G0W0@r2SCAN gives Na₂MgSiO₄ (Pc) a p-type Fermi surface complexity factor Nv*K* from G0W0 of 1.1, a G0W0 hole effective mass along the lightest direction of 3.04 m0, a mh* (G0W0, heaviest direction) of 10.05 m0, an assured p-type complexity factor calculated with G0W0 of 1.1 and an assured valence-band density of states effective mass in the G0W0 approximation of 4.40 m0.
G0W0@r2SCAN predicts that pyrochlore La2Hf2O7 (Fd-3m) has a p-type Fermi surface complexity factor Nv*K* from G0W0 of 1.7, a G0W0 hole effective mass along the lightest direction of 2.00 m0, a mh* (G0W0, heaviest direction) of 2.00 m0, an assured p-type complexity factor calculated with G0W0 of 1.5 and an assured valence-band density of states effective mass in the G0W0 approximation of 2.54 m0.